First-principles data

Si vacancy with 3 N in place of 3 C beside it near the interface of SiO2 on the polar faces of 4H-SiC, at a depth of 3.2 Å in 4H-SiC, measured from interface 1 between its Si face (0001) and SiO2
functional: HSE06 hybrid DFT
remark: one site in one model; the defect moves or rebonds away from this site; not checked against measurements
passivation reaction energy (negative if exothermic) exchanging atoms with N2 molecules and graphite (Fermi level at mid-gap of 4H-SiC): -8.83 eV